gaseous HfF4(PMe3)⁺, doublet, cation of: tetrafluoro(trimethylphosphine)hafnium; ωB97X-D3(BJ); minimum center–ligand bond length r(Hf–F): 1.890 angstrom; center-to-ligand d_max(Hf–F): 1.912 angstrom; Hf–P distance: 3.282 angstrom; smallest angle between two Hf–F bonds at the same Hf atom: 105 deg; maximum bond angle θ(F-Hf-F): 114 deg; smallest F–Hf–P bond angle: 66 deg
gaseous HfF2(OH)2⁻, doublet, anion of: difluorodihydroxohafnium; ωB97X-D3(BJ) (remark: the ion is at best metastable); minimum center–ligand bond length r(Hf–F): 1.978 angstrom; center-to-ligand d_max(Hf–F): 2.013 angstrom; r(Hf-O) (center to ligand): 2.019 angstrom; fluorine–hafnium–fluorine angle: 173 deg; smallest F–Hf–O bond angle: 89 deg; maximum F-Hf-O angle: 94 deg
gaseous HfF4(PH3)⁺, doublet, in loosely held pieces, cation of: tetrafluoro(phosphine)hafnium; ωB97X-D3(BJ); shortest Hf–F interatomic distance: 1.883 angstrom; Hf–P distance: 4.303 angstrom